Computed values

compound; symmetry; system; measured; functional; result
Ta₂Mo₅; R-3m; neutral Mo vacancy defect (VMo) (next to 10 Mo and 4 Ta), 28-atom cell; -; DFT-HSE06; density of states within about 0.4 eV of the Fermi energy 0.479 states/eV per atom
Cs₄TlBi₃; Pmm2; neutral F in an interstitial position (Fᵢ), 32-atom cell; -; DFT-HSE06; density of states within about 0.4 eV of the Fermi energy 0.313 states/eV per atom
BaLaPt₈B₂; P6/mmm; neutral Pt vacancy defect (VPt) (6-fold site), 36-atom cell; -; BEEF-vdW; density of states within about 0.4 eV of the Fermi energy 0.374 states/eV per atom
La₂AuGe; P4/mmm; -; -; DFT-r2SCAN; density of states within about 0.4 eV of the Fermi energy 0.758 states/eV per atom
Mg₃Y₃PdGa₂; P31m; neutral Pd-on-Mg antisite defect (PdMg), 27-atom cell; -; r²SCAN+SOC; density of states within about 0.4 eV of the Fermi energy 0.730 states/eV per atom
La₂CoCuO₆; R-3; -; -; DFT-PBEsol; "density of states within about 0.4 eV of the Fermi energy 0.534 states/eV per atom; spin polarization around the Fermi energy -74.52 %; maximum local spin moment 0.861 μ_B"
Ga₂AlN₂P; P6₃mc; -; -; DFT-PBEsol; "density of states within about 0.4 eV of the Fermi energy 0.057 states/eV per atom; polycrystalline shear modulus in the Voigt-Reuss-Hill approximation 70.64 GPa; isotropic Young's modulus in the Voigt–Reuss–Hill (VRH) scheme 180.6 GPa; C11 229.4 GPa; C12 90.25 GPa; C13 76.15 GPa"
WAl₅; P6₃22; -; -; TM; density of states within about 0.4 eV of the Fermi energy 0.187 states/eV per atom
B2 CoFe; Pm-3m; Fe-site Os (OsFe), 1 in 16; -; DFT-PBEsol; "density of states within about 0.4 eV of the Fermi energy 0.884 states/eV per atom; spin polarization around the Fermi energy -59.48 %; cell spin magnetic moment 69.54 μ_B; maximum local spin moment 2.781 μ_B"
CoCuIn₂; P4/mmm; -; -; DFT-PBEsol; "density of states within about 0.4 eV of the Fermi energy 0.495 states/eV per atom; maximum local spin moment 0.679 μ_B"
Au4Ag7Sb; C2/m; -; -; DFT-r2SCAN; density of states within about 0.4 eV of the Fermi energy 0.247 states/eV per atom
HfPd₉Sn₂; P4/mmm; -; -; HSE12; density of states within about 0.4 eV of the Fermi energy 0.156 states/eV per atom
Co2Al5; P63/mmc; Mn substituting for Al (next to 6 Al and 6 Co), 1 in 20; -; DFT-r2SCAN; "density of states within about 0.4 eV of the Fermi energy 0.303 states/eV per atom; spin polarization around the Fermi energy 4.75 %; cell spin magnetic moment 3.987 μ_B; maximum local spin moment 3.236 μ_B"
Zr₂TiNb₃N₆; P3m1; neutral Zr vacancy defect (VZr) (site 1 of 2), 48-atom cell; -; r²SCAN+rVV10; density of states within about 0.4 eV of the Fermi energy 0.358 states/eV per atom
Pt₉ZnSn₂; P4/mmm; neutral Sn-on-Pt antisite defect (SnPt) (site 4 of 4), 24-atom cell; -; r²SCAN+SOC; density of states within about 0.4 eV of the Fermi energy 0.296 states/eV per atom
ordered AgSn₀.₅Ge₀.₅Te₂; Fmm2; neutral Te vacancy defect (VTe) (site 1 of 2), 32-atom cell; -; DFT-HSE06; density of states within about 0.4 eV of the Fermi energy 0.044 states/eV per atom
ZrNbAlC; P63mc; Ta substituting for Nb, 1 in 8; -; r²SCAN+SOC; density of states within about 0.4 eV of the Fermi energy 0.335 states/eV per atom
W2Ru5Cu; Amm2; -; -; WC; density of states within about 0.4 eV of the Fermi energy 0.771 states/eV per atom
GeSiC₃; Cm; -; -; DFT (LDA); density of states within about 0.4 eV of the Fermi energy 0.092 states/eV per atom
BaMgAgGa; R3m; neutral Mg-on-Ag antisite defect (MgAg), 32-atom cell; -; r²SCAN+D3(BJ); density of states within about 0.4 eV of the Fermi energy 0.594 states/eV per atom
Cu₂HfP₂; P-3m1; Hf-site Sc (ScHf), 1 in 6; -; DFT-PBEsol; density of states within about 0.4 eV of the Fermi energy 0.147 states/eV per atom
V₅Ru₆Si; Cmmm; -; -; DFT (LDA); density of states within about 0.4 eV of the Fermi energy 1.078 states/eV per atom
LaPdHg; P31m; neutral Hg-on-Pd antisite defect (HgPd) (next to 6 Hg and 3 La), 27-atom cell; -; DFT-HSE06; density of states within about 0.4 eV of the Fermi energy 0.565 states/eV per atom
NaCl-type indium monoselenide; -; In-site Ca (CaIn), 1 in 16; -; DFT (LDA); density of states within about 0.4 eV of the Fermi energy 0.426 states/eV per atom
HfCuGaAl; Pmmm; Ga-site Au (AuGa), 1 in 8; -; r²SCAN+SOC; density of states within about 0.4 eV of the Fermi energy 0.376 states/eV per atom
Sc2Ir3Rh3B4; P2/m; Fe substituting for Ir (site 1 of 2), 1 in 6; -; BEEF-vdW; density of states within about 0.4 eV of the Fermi energy 0.427 states/eV per atom
Nb₂Mo₂CN₃; P2/m; N-site O (ON) (site 2 of 3), 1 in 12; -; DFT-PBEsol; density of states within about 0.4 eV of the Fermi energy 0.325 states/eV per atom
NaBaTa₂O₆; Cmmm; neutral Ta vacancy defect (VTa), 30-atom cell; -; DFT-HSE06; density of states within about 0.4 eV of the Fermi energy 0.479 states/eV per atom
MnCo₂Ge; Cmmm; -; MnCo2Ge (L21, Fm-3m): ordered moment = 3.6 μB (for Mn); DFT-r2SCAN; "density of states within about 0.4 eV of the Fermi energy 0.425 states/eV per atom; spin polarization around the Fermi energy 44.45 %; maximum local spin moment 3.114 μ_B"
BaTa₅O₈; P4/m; neutral O vacancy defect (VO) (site 2 of 2), 28-atom cell; -; DFT-PBEsol; density of states within about 0.4 eV of the Fermi energy 0.195 states/eV per atom
Pt5Ni4Cu; P4/mmm; Ga substituting for Pt (site 1 of 3), 20% Ga; -; LDA+SOC; "density of states within about 0.4 eV of the Fermi energy 1.185 states/eV per atom; cell spin magnetic moment 1.714 μ_B; maximum local spin moment 0.493 μ_B; max. abs. orbital moment on a single atom 0.039 μ_B"
Sr₃AlO; Pm-3m; neutral Al vacancy defect (VAl), 40-atom cell; -; DFT-r2SCAN; density of states within about 0.4 eV of the Fermi energy 0.539 states/eV per atom